First-principles data

Compound	Space group	Method	Result
Al1 Be2 Cu1 O4	P-3m1	r2SCAN	net magnetic moment 0.00 μB/atom
Ga2 Lu3 O18 Sc1 Sr9	P-3c1	r2SCAN	formation energy -3.14 eV/atom
K1 Mo2 Nb1 Se6	P-62m	r2SCAN	formation energy -1.00 eV/atom
Ac1 N3 W1	P4mm	HSE06	net magnetic moment 0.00 μB/atom